Crystal & Symmetry & Case & Functional & Remark & Result \\
\hline
RhCl(CO)$_2$* → Rh(CO)$_2$* + Cl* step on RhSi(011) with Si termination, MnP prototype, axes b < a < c, and 20.2 Rh per nm² preadsorbed & - & in-plane cell area 1.58 nm² & RPBE//rev-vdW-DF2 & the surface itself rearranges; an adsorbed state may be short-lived; it may split as it lands & intrinsic activation energy of the surface step, from the adsorbed reactant 0.21 eV \\
amorphous In-Ga-Zn oxide (In:Ga:Zn = 1:4:1) & - & O atom (bonded to 2 In, 1 Ga and 1 Zn; 3.31 Å from the defect) at an O vacancy (charge +2; the missing O was bonded to 2 Ga and 1 Zn; nearest metals Ga at 1.9 Å, Zn at 2.1 Å, Ga at 2.6 Å, Ga at 3.4 Å and Ga at 3.4 Å) & DFT (r2SCAN) & not checked against measurements; a learned potential made the glass; includes a lasting rearrangement of the glass; without the cell's charged background, about 0.2 eV higher per unit of positive charge; with the core hole its sign may differ & O 1s XPS binding energy shift (initial-state approximation) referenced to the mean of all O sites in the defect-free film -0.04 eV; ΔE$_B$(O 1s, initial state) with respect to the same site in the defect-free cell -0.07 eV \\
amorphous In-Ga-Zn-O (In:Ga:Zn = 2:3:1) & - & H atom (neighbours In at 1.96 Å (which has 5 O), In at 2.02 Å (4 O); nearest O at 2.55 and 2.64 Å) at interstitial H (charge -1; as H on metal; nearest metals In at 2.0 Å, In at 2.0 Å, Ga at 2.6 Å, Zn at 3.2 Å and In at 3.3 Å) & DFT (r2SCAN) & such values missed their lab check, which had only other elements; a learned potential made the glass; usually not the lowest form at this charge & ²H quadrupole coupling constant C_Q 0.046 MHz; quadrupolar asymmetry 0.13 \\
TiSi$_2$ & Cmcm & Cl$_{i}$ defect, chlorine in its most stable position, adjacent to 4 Si and 3 Ti, with off-site displacement of host Si & DFT (r2SCAN) & - & Cl Bader charge -1.09 e; Bader atomic volume of chlorine 15.1 Å3 \\
an α-In2Se3-type monolayer of In2Se3 & - & at -2% biaxial strain, in a form with sixfold metals and the middle anion off-centre, on the polar form's lattice & r2SCAN+rVV10 & not checked against measurements & energy relative to the polar form -39.63 meV per 5-atom cell \\
a single Co adatom on Ag(100) & - & - & DFT (PBEsol) & the same calculation in r2SCAN+rVV10 missed its lab check on metal adatoms & adatom binding energy relative to the free atom (negative = bound) -3.153 eV \\
bare θ-TaN(0001), ending in Ta & - & Hf atom (in Cl2Hf; bonded to 2 Cl, and to 3 Ta of the surface) of reacted HfCl4 (split into Cl2Hf (on Ta) and 2 × Cl (on Ta)), adsorbed at a surface density of 1.12 × 10¹⁴ per cm² & r2SCAN ΔSCF on r2SCAN+rVV10 geometries & not checked against measurements; the surface is metastable, as it has a lower form; other products may be lower; less sure for a transition metal in a compound & XPS chemical shift of Hf 4f7/2 vs. Hf bonded to 4 Cl in HfCl$_4$(g) (adsorbate-free surface work function added) -4.37 eV; Hf 4f7/2 binding-energy shift excluding final-state relaxation, with the pre-adsorption surface work function added (reference: Hf bonded to 4 Cl in gas-phase HfCl$_4$) -0.81 eV; final-state (FS) term of the Hf 4f7/2 CLS (ref. Hf bound to 4 Cl in HfCl$_4$ gas, adsorbate-free surface WF added) -3.56 eV \\
β-Si$_3$N$_4$ & P6$_3$/m & Tc$_{Si}$ defect, total magnetic moment 3 μB for q = -4 and 2 μB for q = -5 & DD-r2SCAN & one charge is never the lowest (negative U); an unsure charge correction; such barriers missed their lab check, and real ones can be far lower & ΔE$_b$ for electron capture, q = -4 (classical, from potential energy curves along the configuration coordinate) 0.44 eV; Marcus barrier height for electron trapping at the defect with charge -4 0.43 eV \\
germanium (100) surface in the 2×1 reconstruction with one hydrogen atom at each end of every dimer & - & etch step (*Ge)Ge(OH)3 + HF(g) → *GeH + GeF(OH)3(g) (HF breaking the last Ge-Ge back bond; once the site has reacted with 2 H2O), simulation cell of 1.28 nm² & HSE06-D3(BJ)//r2SCAN+rVV10 with a ωB97M-V cluster correction & not checked against measurements & ΔE$_{ads}$ prior to reaction (< 0 when bound) -0.50 eV \\
rutile SnO2 & P42/mnm & Co on Sn's site, charge +1, spin 1, about C2v symmetry, nucleus: Sn with 6 O at 2.05 to 2.11 Å, 3.7 Å from the atom with the most spin, mean of 4 alike & r2SCAN on HSE06 geometries & the ground state is unsure; the isotropic part lacks core polarization & a$_{iso}$(¹¹⁹Sn) 6.06 MHz; anisotropic ¹¹⁹Sn hyperfine coupling constant b (A∥ = a + 2b) -0.24 MHz \\
first transition state in the aqueous cleavage of the Ti-O bond of Ti(OSiH3)2(OH)-OSiH3 (a cluster model of a silicate of Ti) by H2O2 (keeping its O-O bond) & - & 3 further explicit waters, etchant at 1 mol/L, a path on which the metal first binds the new group; at this point: Ti-O forms & ωB97M-V/SMD//B3LYP-D4 & - & Wiberg bond index of the Ti–O bond to the leaving group 0.87; intrinsic atomic orbital (IAO) charge on the Ti center 1.49 e; IAO charge on the leaving O -0.89 e; bond order (Wiberg) of the nascent Ti–O bond 0.14 \\
amorphous In-Ga-Zn-O (In:Ga:Zn = 3:1:1) & - & In atom (bonded to 4 O and 1 H; to 5 O without the defect; 1.93 Å from the defect) at an O vacancy holding one H (charge -1; as H on metal; the missing O was bonded to 2 In, 1 Ga and 1 Zn; nearest metals Zn at 2.0 Å, Ga at 2.1 Å, In at 2.3 Å, In at 2.5 Å and In at 3.2 Å) & DFT (r2SCAN) & not checked against measurements; a learned potential made the glass; it may ionize in a larger cell; metals trap two of the electrons, and in HSE06 such forms are almost never as stable as charge +1; without the cell's charged background, about 0.2 eV higher per unit of positive charge; with the core hole its sign may differ & In 1s XPS binding energy shift (initial-state approximation) referenced to the mean of all In sites in the defect-free film 0.02 eV; ΔE$_B$(In 1s, initial state) with respect to the same site in the defect-free cell -0.22 eV \\
4H-SiC (P63mc) doped with 7.6×10²⁰ cm⁻³ V (1.56% of the Si sublattice) & - & neutral dopant in a periodic supercell, quasi-cubic site with 4 C neighbors, undoped r2SCAN lattice parameters, C$_s$ site symmetry, without SOC & DFT (r2SCAN) & not checked against measurements; another form is close in energy, and other methods may prefer it & proportion of the CBM wavefunction residing on V 16 %; CBM spin splitting (minority − majority) -0.015 eV \\
C & Fd-3m & S on C's site next to interstitial C, in its lowest form at each charge & hybrid DFT (HSE06) & - & formation energy change ΔE$_{form}$ at the VBM for defect charge +2 and a -1.5% hydrostatic change in cell volume 732 meV; formation energy change ΔE$_{form}$ at the VBM for defect charge +2 and a +1.5% hydrostatic change in cell volume -713 meV; E$_f$(ε) − E$_f$(0) for charge state q = +2 with E$_F$ at the VBM, biaxial strain ε = -2% in the (001) plane, most favorable orientation 1518 meV; E$_f$(ε) − E$_f$(0) for charge state q = +2 with E$_F$ at the VBM, biaxial strain ε = +2% in the (001) plane, most favorable orientation -1640 meV; formation energy at -1% strain under [110] uniaxial stress relative to the unstrained crystal, charge state +2, energetically most favourable orientation, Fermi level at the valence band maximum 379 meV; formation energy at +1% strain under [110] uniaxial stress relative to the unstrained crystal, charge state +2, energetically most favourable orientation, Fermi level at the valence band maximum -471 meV \\
amorphous Al$_2$O$_3$ surface at a coverage of 7.2 OH per nm² & - & F atom (bonded to Cl; one of 2 alike) of intact adsorbed ClF3, adsorbed at a surface density of 0.90 × 10¹⁴ per cm² & r2SCAN ΔSCF on r2SCAN+rVV10 geometries & not checked against measurements; one small patch, and a learned potential made the glass; the surface is metastable, as it has a lower form; at best metastable, as a reacted form is lower & initial-state term of the F 1s core-level binding-energy shift relative to F with an Cl neighbour in gaseous ClF$_3$, averaged over 2 such atoms -0.87 eV \\
Ga$_2$O$_3$ with an amorphous structure & - & O atom (neighbours Ga at 1.81 Å (which has 4 O), Ga at 1.87 Å (5 O), Ga at 2.01 Å (5 O); 2.74 Å from the defect) at an O vacancy with one H 2.1 Å away (charge 0; as H on metal; the missing O was bonded to 2 Ga; the metals nearest to the vacant site are Ga at 1.2 Å, Ga at 2.2 Å, Ga at 3.2 Å, Ga at 3.5 Å and Ga at 3.5 Å) & DFT (r2SCAN) & a learned potential made the glass; this form is never the stable one in HSE06 & s-projected atomic spin population (PAW sphere) 0.004 electrons; l = 1 projected spin population in the atom's PAW augmentation sphere 0.028 electrons \\
decomposition of CoCl$_2$* to CoCl* + Cl* on Al/Co-terminated CoAl(110) preloaded with 6.6 Cl/nm² & - & in-plane cell area 0.91 nm² & rev-vdW-DF2 & this method puts whole depositions too far uphill & reaction energy for separately adsorbed reactants and products 0.22 eV \\
the second intermediate in the aqueous cleavage of the Si-C bond of Si(OH)3-CH2Si(OH)3 (a cluster model of SiC or SiCO) by acid hydrolysis with H3O⁺ & - & 3 further explicit waters, etchant at 1 mol/L, dissociative path; at this point: with the bond broken and nothing in its place & ωB97M-V/SMD//B3LYP-D4 & - & intrinsic atomic orbital (IAO) charge on the Si center 1.94 e; IAO charge on the leaving C -0.94 e \\
4H-SiC(1$\bar{1}$00)/SiO$_2$ interface structure & - & O atom (bonded to 1 H at 1.00 Å, 1 C at 1.52 Å and 1 Si at 1.84 Å; bonded to the added H; 1.1 Å into the amorphous SiO2 from the interface) at interstitial H (charge +1; 1.3 Å into the amorphous SiO2 from the interface) in a stack & HSE06 ΔSCF & atoms' shifts narrowly missed their lab check; one small model of the interface & ΔE$_B$(O 1s) relative to the same atom in the defect-free system 3.32 eV \\
amorphous In-Ga-Zn-O (In:Ga:Zn = 1:2:1) & - & In atom (neighbours O at 2.13, 2.15, 2.17, 2.24, 2.31, 2.37 and 2.59 Å; nearest metal Ga at 3.00 Å), melt-quench model no. 5, without defects & DFT (r2SCAN) & not checked against measurements; a learned potential made the glass & In 1s XPS binding energy shift (initial-state approximation) referenced to the mean of all In sites in the defect-free film -0.06 eV \\
zinc-blende GaAs & F-43m & Se on As's site next to interstitial H, charge +1, spin 1/2, about C3v symmetry, nucleus: Se with 1 H at 1.76 Å and 3 Ga at 2.52 to 2.53 Å, part of the defect and with the most spin & DD-PBE0 on HSE06 geometries & this charge is never the stable one; the isotropic part lacks core polarization & Fermi contact hyperfine parameter a of ⁷⁷Se 256 MHz; ⁷⁷Se dipolar hyperfine constant T (A∥ = A$_{iso}$ + 2T) 188 MHz \\
reaction in water in which H$_2$O$_2$, acting with NH$_3$, oxidizes the Ge–Si bond of GeH(SiH$_3$)$_2$-SiH$_3$ (a molecular model of SiGe) & - & stepwise oxidation by 1 molar preassociated etchant with 3 added explicit waters & ωB97M-V/SMD//B3LYP-D4 & this method missed its lab check; the change with temperature is unreliable; ωB97M-V's barriers for Ge and SiGe are far above those from measured etch rates & maximum Gibbs energy rise from the reactants or any minimum to a later transition state at 80 °C 88.2 kJ mol⁻¹; lg(k/s⁻¹) per bond from Eyring theory at 80 °C and c(preassociated etchant) = 1 mol/L -0.2 \\
Pca2₁ ZrO$_2$ with 6.25% Ca on cation sites, compensated by vacancies on 3.12% of O sites & - & uniform switching through the tetragonal structure, (001) film, ε$_{biax}$ = 0%, one quasirandom Zr$_{30}$Ca$_2$O$_{62}$ cell & r2SCAN+rVV10 & not checked against measurements; the polar phase is strongly distorted; the reversed state isn't stable & barrier to the t-phase 5.9 meV per formula unit \\
low-density a-InGaZnO$_4$ (ρ = 4.75 g/cm³) & - & Ga atom (bonded to 4 O; 3.02 Å from the defect) at an O vacancy holding one H (charge +1; as H on metal; the missing O was bonded to 2 In and 1 Ga; nearest metals Ga at 1.7 Å, In at 2.2 Å, In at 2.3 Å, Ga at 3.0 Å and Zn at 3.1 Å) & DFT (r2SCAN) & not checked against measurements; a learned potential made the glass; without the cell's charged background, about 0.2 eV higher per unit of positive charge; with the core hole its sign may differ & Ga 1s XPS binding energy shift (initial-state approximation) referenced to the mean of all Ga sites in the defect-free film 0.27 eV; ΔE$_B$(Ga 1s, initial state) with respect to the same site in the defect-free cell -0.13 eV \\